## AlGa2Y6 (No. 189), neutral point defect Al(Y) (11-fold site), supercell of 27 atoms
r²SCAN results
density of states within about 0.4 eV of the Fermi level: 0.975 states/eV per atom

## KCsO (No. 12), (001) face, d_slab = 20.3 Å
GGA-PBEsol results
mean distance to the nearest neighbour: 2.642 Å
distance between the film's outermost nuclei: 19.48 Å
shortest distance between two atoms: 2.579 Å